[r2SCAN] CaCu2Ga2 in P4/nmm: N(E_F) = 0.43 per eV per atom
[r2SCAN] BaAuAl2 in Cmcm: N(E_F) = 0.41 per eV per atom
[r2SCAN] La2Ni4Sb3P in #115: N(E_F) = 0.38 per eV per atom
[r2SCAN+rVV10] Rb4PdSbCl12 in P4/mmm: N(E_F) = 0.23 per eV per atom
[r2SCAN] V11Ga in #71: N(E_F) = 1.19 per eV per atom
[r2SCAN] MgIr2Si2 in #129: N(E_F) = 0.26 per eV per atom
[r2SCAN+rVV10] Ag2PdCl5 in #63: N(E_F) = 0.087 per eV per atom
[r2SCAN] ScCrRu2C in #123: N(E_F) = 0.19 per eV per atom
[r2SCAN] CeFe2Al10 in #63: N(E_F) = 0.25 per eV per atom
[r2SCAN] Sr2Ag3Ga5 in #72: N(E_F) = 0.38 per eV per atom
[r2SCAN] Ag4In5Ga2 in P-1: N(E_F) = 0.34 per eV per atom
[r2SCAN] SrCoZn in Imma: N(E_F) = 0.38 per eV per atom
[r2SCAN] BaPd4As3 in #123: N(E_F) = 0.53 per eV per atom
[r2SCAN] MgAu5Ga in #123: N(E_F) = 0.32 per eV per atom
[r2SCAN] PdIn6Sn2 in #38: N(E_F) = 0.43 per eV per atom
[r2SCAN] CaY2Zn in #99: N(E_F) = 0.80 per eV per atom
[r2SCAN] IrIn in #12: N(E_F) = 0.49 per eV per atom
[r2SCAN] Zn7GaAl4 in #164: N(E_F) = 0.28 per eV per atom
[r2SCAN+U] Sr3Co2TiO9 in #5: N(E_F) = 0.088 per eV per atom
[r2SCAN] TiPd5Sb in P4/mmm: N(E_F) = 0.35 per eV per atom
[r2SCAN] Sc4MgAg3 in #47: N(E_F) = 0.79 per eV per atom
[r2SCAN] Mg2CoIn in #63: N(E_F) = 0.43 per eV per atom
[r2SCAN] Y2CTe in R3m: N(E_F) = 0.039 per eV per atom
[r2SCAN] Ca2YGa6 in P6/mmm: N(E_F) = 0.32 per eV per atom